Calculated properties

[DFT-r2SCAN] Ca5 Ir3 O12 (P-62m), neutral O-site vacancy, O-rich regime: ΔE_f = 3.52 eV
[DFT-r2SCAN] Cu3 Se2 Tl1 (C2/m), neutral Cu-site vacancy, Cu-rich regime: ΔE_f = -0.23 eV
[r²SCAN+rVV10] Ag2 Cd1 Ge1 Se4 (I-4), neutral Se-site vacancy, Se-rich regime: ΔE_f = 1.88 eV
[DFT-r2SCAN] YAlC (Cmcm), neutral Al vacancy, Al-rich: ΔE_f = 3.17 eV
[DFT-r2SCAN] rhombohedral cadmium metastannate, neutral O-site vacancy, O-rich regime: ΔE_f = 4.01 eV
[DFT-r2SCAN] Li5Cu2Ni3O10 (P-1), neutral O vacancy, O-rich: ΔE_f = 1.53 eV
[DFT-r2SCAN] rock-salt MnN (Fm-3m), neutral N vacancy, N-rich: ΔE_f = 0.75 eV
[r²SCAN+rVV10] Cd2 Hg1 S1 Te2 (Cmc21), neutral Cd-site vacancy, Cd-rich regime: ΔE_f = 2.58 eV
[DFT-r2SCAN] thortveitite-type erbium disilicate, neutral O-site vacancy, O-rich regime: ΔE_f = 6.03 eV
[DFT-r2SCAN] Bi2 Mg1 O6 Sn1 (R3), neutral Mg-site vacancy, Mg-rich regime: ΔE_f = 7.66 eV
[DFT-r2SCAN] Al1 In1 O3 (P63/mmc), neutral O-site vacancy, O-rich regime: ΔE_f = 4.97 eV
[DFT-r2SCAN] K2NiF4-type Ba2RuO4, neutral O-site vacancy, O-rich regime: ΔE_f = 3.74 eV
[DFT-r2SCAN] Pd3 Rb2 Se4 (Fddd), neutral Se-site vacancy, Se-rich regime: ΔE_f = 2.22 eV
[DFT-r2SCAN] nickel sulfate (NiSO4) (Cmcm), neutral Ni-site vacancy, Ni-rich regime: ΔE_f = 5.04 eV
[DFT-r2SCAN] bismuth niobate (BiNbO4) (Cmc21), neutral Nb-site vacancy, Nb-rich regime: ΔE_f = 13.18 eV
[DFT-r2SCAN] B2 La3 N3 Ru2 (I4/mmm), neutral N-site vacancy, N-rich regime: ΔE_f = 2.65 eV
[DFT-r2SCAN] Ca3Ag8 (Im-3m), neutral Ca vacancy, Ca-rich: ΔE_f = 1.87 eV
[DFT-HSE06] PKU-5 (Al4B6O15), neutral O vacancy, O-rich: ΔE_f = 6.51 eV
[DFT-r2SCAN] Ge1 O6 Sr1 Te1 (P312), neutral O-site vacancy, O-rich regime: ΔE_f = 3.09 eV
[DFT-r2SCAN] YInS3 (Pnma), neutral In vacancy, In-rich: ΔE_f = 3.95 eV
[r²SCAN+rVV10] Bi1 Fe1 O1 (P2/c), neutral O-site vacancy, O-rich regime: ΔE_f = 3.75 eV
[DFT-r2SCAN] Ca1 Cd2 P2 (P-3m1), neutral Cd-site vacancy, Cd-rich regime: ΔE_f = 1.78 eV
[r²SCAN+U] Ca2 O3 V1 (P-3m1), neutral O-site vacancy, O-rich regime: ΔE_f = 6.66 eV
[DFT-r2SCAN] Ag1 Al3 As2 Te2 (P-4m2), neutral Al-site vacancy, Al-rich regime: ΔE_f = 2.90 eV
[DFT-r2SCAN] BaMg6Ag4 (P-6m2), neutral Mg vacancy, Mg-rich: ΔE_f = 0.86 eV
[DFT-r2SCAN] α-magnesium pyrovanadate (P21/c), neutral vanadium-site vacancy, V-rich regime: ΔE_f = 11.35 eV
[DFT-r2SCAN] Ca2 Se4 Sn1 (Pnma), neutral Se-site vacancy, Se-rich regime: ΔE_f = 1.78 eV
[DFT-r2SCAN] Bi1 Ge3 Li1 Te5 (Cm), neutral Te-site vacancy, Te-rich regime: ΔE_f = 1.67 eV
[r²SCAN+rVV10] Cd2ZnSe3 (Imm2), neutral Cd vacancy, Cd-rich: ΔE_f = 3.60 eV
[DFT-r2SCAN] triclinic Cu4O(AsO4)2, neutral O-site vacancy, O-rich regime: ΔE_f = 2.09 eV
[DFT-HSE06] Ge1 O6 Ti2 (Ibam), neutral O-site vacancy, O-rich regime: ΔE_f = 4.00 eV
[r²SCAN+rVV10] Ag2 In2 S5 Zn1 (C2221), neutral S-site vacancy, S-rich regime: ΔE_f = 1.63 eV